compound  space group  system  functional  result
TiWO$_5$  I4mm  -  r²SCAN  a 5.144 Å; c-axis lattice parameter 9.217 Å; mass per unit volume 4.244 g/cm3; average nearest-neighbor distance 1.849 Å; minimum first-shell distance around Ti 1.872 Å; maximum distance from Ti to its first-shell neighbors 1.891 Å
Cs4HfSnCl12  R-3m  -  GGA-PBEsol  a 7.311 Å; c-axis lattice parameter 35.80 Å; mass per unit volume 3.770 g/cm3; average nearest-neighbor distance 2.714 Å; minimum first-shell distance around Sn 2.450 Å; maximum distance from Sn to its first-shell neighbors 2.450 Å
Ho3Cr6NiC2  Ama2  -  GGA-PBE  a 14.51 Å; length of lattice vector b 9.607 Å; c-axis lattice parameter 5.002 Å
Mg$_4$Zn$_3$O$_7$  Cm  uniaxial strain ε = -1.5% along [001]  GGA-PBEsol  a 13.06 Å; length of lattice vector b 3.011 Å; c-axis lattice parameter 7.228 Å; mass per unit volume 5.094 g/cm3; average nearest-neighbor distance 2.099 Å; minimum first-shell distance around Mg 2.088 Å